(100)-oriented monoclinic Ge$_5$Ti$_3$V$_3$ surface [C2/m, monoclinic] by PET-MAD => adsorption energy of whole H2O by a learned potential, which relaxed the structures -1.20 eV
TiMnB3 [Cmcm], (131) surface by PET-MAD => adsorption energy of whole H2O by a learned potential, which relaxed the structures -1.07 eV